First-principles data

| compound | symmetry | system | functional | result |
|---|---|---|---|---|
| tetragonal MgMnSn | P4/nmm | - | r²SCAN | near-Fermi-level density of states (DOS, window half-width ≈ 0.4 eV) 0.363 states/eV per atom; highest Γ-point phonon frequency of the simulation cell 244.2 cm⁻¹; maximum atom-resolved spin moment 3.984 Bohr magnetons |
| monoclinic In3Ga3Sb2P4 | Cm | -1.6% biaxial strain in the (001) plane | CHGNet 0.3.0+D3(BJ) (machine-learned potential) | lowest zone-centre optic mode frequency (negative when imaginary) 20.35 cm⁻¹ |